Computed values

Rb<sub>2</sub>Bi<sub>2</sub>Mn<sub>2</sub>O<sub>7</sub> (space group P-3m1) / r²SCAN / net moment 0.6 μB/atom
HgFeAl4S8 (space group F-43m) / GGA-PBEsol / net moment 0.3 μB/atom
WVO4 (space group Cmmm) / BLYP / net moment 0.3 μB/atom
CoIr (space group P4/mmm) / PW91 / net moment 0.5 μB/atom
Ni<sub>8</sub>CO (space group P4/mmm), +3% [001] uniaxial strain / GGA-PBEsol / net moment 0.2 μB/atom
MnFePd<sub>6</sub> (space group P4/mmm), in the MnFeNi<sub>6</sub> lattice / PW91 / net moment 1.0 μB/atom
Ti3VS5Se3 (space group P3m1), on the lattice of Mo3VS5Se3 / GGA-PBE / net moment 0.1 μB/atom
Na<sub>5</sub>NiSO<sub>2</sub> (space group P4/mmm), +2% (100) biaxial strain, out-of-plane dimension fixed / GGA-PBE / net moment 0.1 μB/atom
MnFe<sub>2</sub>CoNi<sub>12</sub> (space group R-3m) / r²SCAN / net moment 1.3 μB/atom
ordered Zr<sub>0.5</sub>Ti<sub>0.5</sub>VO<sub>4</sub> (space group Cm) / GGA-PBE / net moment 0.2 μB/atom
Ca<sub>2</sub>MnGaO<sub>5</sub> (space group Cc) / PBE+U / net moment 0.4 μB/atom
RbTiSSe (space group Pmm2), in the KTiSSe lattice / GGA-PBE / net moment 0.2 μB/atom
NaMgNdHg (space group F-43m) / GGA-PBE (remark: not the ground state) / net moment 1.0 μB/atom
Mn<sub>3</sub>Ga (space group Pm-3n) / vdW-DF2 / net moment 0.3 μB/atom; vs observed: Mn3Ga (D022, I4/mmm): saturation moment per atom 0.26 μB
thortveitite-type Mn2P2O7 (space group C2/m), -0.5% biaxial strain in the (100) plane / HSE / net moment 0.9 μB/atom
Co<sub>2</sub>Cu<sub>3</sub> (space group R-3m) / GGA-PBE / net moment 0.6 μB/atom